Computed values

Within LAK ΔSCF on r2SCAN geometries, a Ga atom (neighbours O at 1.86, 1.89, 1.94, 2.07 and 2.08 Å; nearest metal Ga at 3.05 Å; 2.65 Å from the defect) at interstitial H (charge +1; as a hydroxyl; nearest metals Ga at 2.4 Å, Ga at 2.7 Å, Zn at 2.7 Å, Ga at 2.8 Å and Ga at 3.2 Å) in InGaZnO4 (amorphous) (remark: not checked against measurements; a learned potential made the glass; includes a lasting rearrangement of the glass; without the cell's charged background, about 0.2 eV higher per unit of positive charge) is found to have a Ga 2p core-level binding energy shift relative to the Ga average in the defect-free film of 0.51 eV.